{"formula": "Fe9PtPdNi", "sg": "#38", "case": "-4.5% biaxial strain in the (100) plane", "xc": "EAM (force field)", "volume [Å³ per atom]": 11.7}
{"formula": "InGaO3", "sg": "R-3", "case": "+1.2% biaxial strain in the (0001) plane", "xc": "GLLB-SC", "computed smallest direct gap [eV]": 3.711, "lab value": "unstrained InGaO3 (β-Ga2O3 type, C2/m): band gap = 3.3 eV (approximate)"}
{"formula": "ordered Ga0.6Al0.4As", "sg": "#44", "xc": "GGA-PBEsol", "computed band gap [eV]": 0.95, "lab value": "Ga0.6Al0.4As (alloy, F-43m): band gap = 1.92 eV (film, 296 K, band-edge photoluminescence peak energy, composition by AES)"}
{"formula": "Ba3Al2In2", "sg": "#71", "xc": "r²SCAN", "energy of formation [eV per atom]": -0.42}